Computed values

crystal & system & theory & remark & harmonic frequency [cm-1] \\
\hline
α-cristobalite SiO2(101) slab bearing 4.9 single silanols (≡Si-OH) per square nanometer of surface & band of the O-H stretch of hydrogen-bonded OH2 bonded to Mg (one mode per cell) at the reacting site before the step Mg-O-H* + HfCl4 → Mg-O-HfCl3* + HCl (earlier: MgCp2 binds at O-H and loses Cp as CpH, then H2O replaces the grafted group's Cp with OH, releasing CpH), 1.6 nm² surface cell & rev-vdW-DF2 & such values missed their lab check in r2SCAN+rVV10; other bonds also changed, which the equation doesn't show & 3121 \\